Computed values

diamond cubic Si (space group Fd-3m), Au on Si's site next to interstitial F, charge 0, spin 1, about Cs symmetry, nucleus: Si with 4 Si at 2.35 to 2.37 Å, 3.83 Å from the atom with the most spin, mean of 2 alike; DD-PBE0 on HSE06 geometries (remark: the ground state is unsure; the isotropic part lacks core polarization); A_iso(²⁹Si) -11.6 MHz; b(²⁹Si) (A∥ = a + 2b) -0.26 MHz
4H-SiC (space group P63mc), interstitial W, 4H polytype, charge +3, spin 1/2, about Cs symmetry, nucleus: Si with 3 C at 1.75 to 1.91 Å and 1 W at 2.25 Å, 2.25 Å from the atom with the most spin; DD-PBE0 on HSE06 geometries (remark: the isotropic part lacks core polarization); A_iso(²⁹Si) 6.50 MHz; b(²⁹Si) (A∥ = a + 2b) 0.92 MHz
α-quartz SiO2 (space group P3221), vacancy of O next to a vacancy of Si, charge -1, spin 1/2, about C1 symmetry, nucleus: Si with 4 O at 1.59 to 1.65 Å, 1.59 Å from the atom with the most spin; DD-PBE0 on HSE06 geometries (remark: the isotropic part lacks core polarization); A_iso(²⁹Si) 28.6 MHz; b(²⁹Si) (A∥ = a + 2b) -1.58 MHz
β-Si₃N₄, vacancy–Al defect pair (Vac_N–Al_Si), charge -1, spin 1/2, on the N site with 3 Si at a mean 1.73 Å, about Cs symmetry, nucleus: Si with 3 N at 1.75 to 1.76 Å, 3.02 Å from the atom with the most spin; PBEsol on HSE06 geometries (remark: the isotropic part lacks core polarization); A_iso(²⁹Si) -535 MHz; b(²⁹Si) (A∥ = a + 2b) -27.8 MHz
Si₂N₂O (space group Cmc2₁, #36), P replacing Si, charge -2, spin 1/2, about C1 symmetry, nucleus: Si with 1 O at 1.62 Å and 3 N at 1.72 to 1.74 Å, 2.74 Å from the atom with the most spin; PBEsol on HSE06 geometries (remark: this charge is never the stable one; the isotropic part lacks core polarization); A_iso(²⁹Si) -13.3 MHz; b(²⁹Si) (A∥ = a + 2b) -0.91 MHz
zinc-blende SiGe (space group F-43m, #216), vacancy–B defect pair (Vac_Si–B_Si), an ordered alloy, charge 0, spin 1/2, about Cs symmetry, nucleus: Si with 4 Ge at 2.40 to 2.41 Å, 2.41 Å from the atom with the most spin, mean of 2 alike; r2SCAN on HSE06 geometries (remark: the isotropic part lacks core polarization); A_iso(²⁹Si) -14.2 MHz; b(²⁹Si) (A∥ = a + 2b) -4.38 MHz